DFT results

h-BN [P63/mmc], Be on B's site next to a vacancy of N, at the measured lattice, charge -2 | r2SCAN meta-GGA (remark: such values missed their lab check) | initial-state N 1s BE shift vs. the perfect crystal (avg. of 2 atoms, 2.0 Å from defect center): -3.14 eV | initial-state N 1s BE shift vs. the perfect crystal (avg. of 2 atoms, 2.5 Å from defect center): -1.80 eV | initial-state N 1s BE shift vs. the perfect crystal (avg. of 2 atoms, 3.0 Å from defect center): -1.93 eV | initial-state N 1s core-level binding energy shift relative to the pristine crystal for an atom 3.7 Å from the defect center: -1.73 eV